{"compound": "Ti2Ru4Ni2AlSi3", "space_group": "I4mm", "method": "PBEsol+DMFT", "maximum long-time d-shell magnetic moment in the paramagnetic phase [μ_B]": 0.097, "largest equal-time local magnetic moment of any d shell [μ_B]": 1.566, "effective mass enhancement": 1.160}